Computed values

Q: What does PBEsol on HSE06 geometries give for sulfur replacing nitrogen complexed with hafnium replacing aluminum in wurtzite aluminium nitride (space group P6₃mc, no. 186) (charge +1, spin 1/2, about Cs symmetry, nucleus: Al with 3 N at 1.85 to 1.86 Å and 1 S at 2.21 Å, 3.75 Å from the atom with the most spin, mean of 2 alike)?
A: The quadrupole coupling eQVzz/h of ²⁷Al is 11.9 MHz and the net spin on the atom (in its Voronoi cell) is 0.009 electrons.

Q: What does DFT-HSE06 give for nitrogen replacing oxygen complexed with nitrogen replacing oxygen in theta-aluminum(III) oxide (charge -1, spin 1/2, on the O site with 3 Al at a mean 1.79 Å and the O site with 3 Al at a mean 1.79 Å, about C2h symmetry, nucleus: Al with 3 O at 1.77 to 1.80 Å and 1 N at 1.78 Å, 1.78 Å from the atom with the most spin, mean of 4 alike) (remark: this charge is never the stable one)?
A: The quadrupole coupling eQVzz/h of ²⁷Al is -8.56 MHz, the field-gradient asymmetry η is 0.64, the net spin on the atom (in its Voronoi cell) is 0.003 electrons, the net s spin on the atom (in its PAW sphere) is -0.002 electrons, the net p spin on the atom (in its PAW sphere) is -0.001 electrons and the net d spin on the atom (in its PAW sphere) is 0.003 electrons.